DFT results

According to r2SCAN+rVV10, the Sc₂OsPd (111) surface (Fm3̄m, no. 225) has a surface energy per unit area of 2.19 J/m2.
According to DFT-r2SCAN, Co₂₁Ge₂B₆ (Fm3̄m, no. 225) has a K0 of 232 GPa.
According to DFT-r2SCAN, the anti-ThCr2Si2-type La₂BiO₂ (105) surface (remark: perhaps lowered by a distortion) has a surface energy per unit area of 0.81 J/m2.
According to DD-RSH-CAM with spin-orbit coupling, pyrochlore La2Hf2O7 (Fd-3m) has a calculated band gap of 7.12 eV. Experiment gives La2Hf2O7 (pyrochlore, Fd-3m) an optical gap of 5.55 eV (film, indirect, annealed at 950 C, transmittance Tauc plot).
At the DFT-r2SCAN level, the (0001) surface of PaPt3 (P63/mmc) shows a workfunction of 4.42 eV.
According to DFT-HSE06, CdAlSbTe (R3m, no. 160) has a calculated band gap of 1.70 eV.
According to DFT-r2SCAN, the (11-21) surface of Ba3Ag3Au2 (P-62m) has a surface energy per unit area of 0.49 J/m2.
According to DFT-r2SCAN, CuInSnSe₄ (I4̄, no. 82) has a K0 of 33 GPa.
According to the Boltzmann equation for a metal (on r2SCAN's electron-phonon coupling, with PBEsol's spin-orbit correction), YHfZr₂N₄ (R3m, no. 160) has a r2SCAN electron mean free path at 300 K, including any spin-orbit correction of 5.8 nm, a phonon contribution to the electrical resistivity at 300 K of 19.00 micro-ohm cm, a line resistivity at 8 nm linewidth and 300 K (square cross-section, r2SCAN with any spin-orbit coupling correction) of 29.3 micro-ohm cm, a Drude relaxation time at 300 K (r2SCAN, with any spin-orbit correction) of 5.8 fs, a maximum-to-minimum directional resistivity ratio from r2SCAN with any spin-orbit coupling correction of 1.08 and a r2SCAN electron-phonon resistivity at 300 K in the lowest-resistivity direction, including any SOC correction of 18.50 micro-ohm cm.
According to DFT-r2SCAN, Li₃YIn₄ (R3̄m, no. 166) has a magnetic moment of 0.00 μB/atom.
According to r2SCAN+rVV10, Sc₂Rh₅P₂ (P4/mmm, no. 123) has a hyperbolic bandwidth of 0.00 eV, a chroma C* of 6, a CIE L* of 80, a color coordinate a* of 6, a CIELAB b* of 1 and a lowest principal plasma energy of 3.40 eV.
At the the Bethe-Salpeter equation (on r2SCAN's bands) level, rhombohedral BiAlO₃ (R3c, no. 161) shows an Eb^BSE (lowest singlet exciton) of 0.179 eV, a ΔEST of 24.9 meV, a f_osc (first bright exciton, optimal polarization) of 2.2 per nm³, a total oscillator strength density of the lowest-lying bright exciton of 1.45 per nm³, an energy difference ΔE between the first non-dark singlet state and the lowest singlet state of 0.000 meV and an energy of the first bright exciton relative to the lowest singlet exciton of 0.000 meV.
According to DFT-HSE06, ordered Mg₀.₂₅Hg₀.₅Cd₀.₂₅Te (I4̄2m, no. 121) has a calculated direct band gap of 1.11 eV.
According to r2SCAN+rVV10, harmonic, terbium monotelluride (Fm3̄m, no. 225) (element: Te) has a lowest Γ-point optical phonon frequency (r2SCAN, negative if imaginary) of 154 cm-1, a r2SCAN maximum zone-center phonon frequency without the nonanalytic correction of 154 cm-1, a r2SCAN frequency of the softest cell-doubling mode (imaginary shown as negative) of 13 cm-1, a softest unstable phonon frequency calculated with the r2SCAN functional (negative, or 0 if there is none) of 0 cm-1, a maximum phonon frequency (r2SCAN) of 156 cm-1 and an avg. phonon freq. (DFT, r2SCAN) of 99 cm-1.
According to r2SCAN0, of the electrons alone, at long wavelengths, CaCdO₂ (P4/mmm, no. 123) has an optical anisotropy Δn of 0.005 and an optical refractive index of 1.996.
At the r2SCAN, from the Fermi surface level, Fe2P-type Pt2Ge (P-62m) shows an average Drude plasma frequency of 4.26 eV.
According to DFT-r2SCAN, AcPtAl (Pnma, no. 62) has an enthalpy of formation of -1.03 eV atom⁻¹.
At the DFT-r2SCAN level, SiP₄O₁₂ (Pbcn, no. 60) shows a ρ_calc of 2.60 g/cm³, a decomposition energy (negative if stable) of 19 meV atom⁻¹ and a cohesion energy of 5.40 eV atom⁻¹.
According to Kwant, on bands from HSE06 with spin-orbit coupling, Ga₄GeSb₂Te (I4̄2m, no. 121) (donors: 5, acceptors: 5, bias: 0.3) has a tunnel current density J_tun at a reverse voltage of 0.3 V of 6.4 log₁₀ of A/cm², a tunnelling resistance at zero bias of -6.6 log₁₀ of Ω cm² and a peak forward tunneling current density of 5.2 log₁₀ of A/cm².
According to DFT-r2SCAN, Ta3W (Immm) has a volume per atom of 17.4 Å3/atom.
At the DFT-r2SCAN level, tricalcium aluminate (I4/mmm, no. 139) shows a κ_lat along the a axis at 300 K from the phonon Boltzmann equation in r2SCAN of 8.49 W m-1 K-1, a b-axis lattice thermal conductivity at 300 K from the Boltzmann transport equation with r2SCAN of 8.49 W m-1 K-1, a lattice thermal conductivity κL in the c direction at 300 K from the phonon BTE with the r2SCAN functional of 4.68 W m-1 K-1, a MFP below which phonons contribute 50% of κ_lat at 300 K (r²SCAN, BTE) of 5.8 nm, a lattice contribution to the thermal conductivity at 300 K (directional average, single isotope per element, r2SCAN + BTE) of 7.25 W m-1 K-1 and a r2SCAN BTE 4ph share of heat-carrying phonon scattering at T = 300 K of 13.4 %.
According to AMSET without the carriers' screening of phonons (r2SCAN's bands fitted to HSE06's, with spin-orbit coupling), Bi2Se2S (Pnma) has a polar optical phonon (POP) fraction of intrinsic electron scattering at 600 K of 96 %, a best-to-worst-axis S²σ ratio at 600 K from AMSET, at the electron concentration that maximizes the best-axis S²σ of 2.2, a maximum n-type power factor along the best axis at 600 K (AMSET) of 6.9 μW/(cm K²), an electron conductivity σn at 600 K (10¹⁹ electrons/cm³, AMSET) of 22 S/cm and a μe (n = 10¹⁹ cm⁻³, 600 K, AMSET) of 14 cm²/Vs.
At the phonons alone in PBEsol, with the spins held in order, at 300 K level, Mn₃Pt₁₂Ga (P4/mmm, no. 123) shows an electron mean free path due to electron-phonon scattering at 300 K of 6.9 nm and a phonon contribution to the electrical resistivity at 300 K of 18.52 micro-ohm cm.
According to DFT-r2SCAN, NbPt₆Ga (Fm3̄m, no. 225) has a modulus of elasticity in shear of 97 GPa and a modulus of elasticity in tension of 259 GPa.